GGA-PBEsol gives ordered InGa₀.₅Al₀.₅O₃ [Cm, No. 8] (+1.5% biaxial strain in the (001) plane) a unit cell dimension a of 12.32 Å, a cell length b of 3.174 Å, a lattice parameter c of 6.332 Å, a mass density of 5.917 g/cm³, an average distance from each atom to its closest neighbor of 1.945 Å and a shortest bond length from In to its first coordination sphere of 2.006 Å. GGA-PBE predicts that intermetallic NaAg₃Al [P6/mmm, No. 191] has an average volume per atom of 19.9 Å3/atom.